DFT results

We ran DFT-r2SCAN on tetragonal La$_2$Y$_4$Li$_5$Ag [I4/mmm, tetragonal] and found that its DOS within ~0.4 eV of E$_F$ is 1.049 states/eV per atom and its excess enthalpy over a mechanical mixture of P4/mmm LaY$_2$Ag$_3$ and P4/mmm LaY$_2$Li$_3$ is -15.83 meV per atom. When a neutral Rh-on-Zn antisite in IrRh2Zn [I-4m2] (32-atom cell) is calculated with DFT-PBEsol, the DOS within ~0.4 eV of E$_F$ is 0.854 states/eV per atom. When a Ca dopant on a Sr site (Ca$_{Sr}$) in tetragonal SrCu$_4$Sn$_2$ [I4/mcm, tetragonal] (1 in every 4 substituted) is calculated with DFT-HSE06, the DOS within ~0.4 eV of E$_F$ is 0.232 states/eV per atom. When orthorhombic W$_2$Mo$_2$RuRhCo$_{10}$ [Imm2, orthorhombic] is calculated with WC, the DOS within ~0.4 eV of E$_F$ is 0.893 states/eV per atom, the spin polarisation of the electronic states near the Fermi level is -0.62 % and the max. atomic spin moment m$_s$ is 0.217 μB. We ran DFT-PBEsol on rhombohedral Ca$_2$Rh$_3$Ni [R$\bar{3}$m, rhombohedral] and found that its DOS within ~0.4 eV of E$_F$ is 0.959 states/eV per atom. When a Cd dopant on a Zn site (Cd$_{Zn}$) in trigonal BaZn$_2$Bi$_2$ [P$\bar{3}$m1, trigonal] (1 in every 12 substituted) is calculated with DFT-PBEsol, the DOS within ~0.4 eV of E$_F$ is 0.113 states/eV per atom. We ran DFT-PBEsol on a Pt dopant on a Fe site (Pt$_{Fe}$) in Heusler FeCo$_2$Ga (1 in every 8 substituted) and found that its DOS within ~0.4 eV of E$_F$ is 0.528 states/eV per atom, its spin polarisation of the electronic states near the Fermi level is -16.99 %, its net spin magnetisation per cell is 38.06 μB and its max. atomic spin moment m$_s$ is 2.774 μB. We ran SCAN on a Pb dopant on a Ga site (Pb$_{Ga}$) in trigonal Ba$_2$Mg$_6$Ga$_3$ [P31m, trigonal] (1 in every 9 substituted) and found that its DOS within ~0.4 eV of E$_F$ is 0.611 states/eV per atom.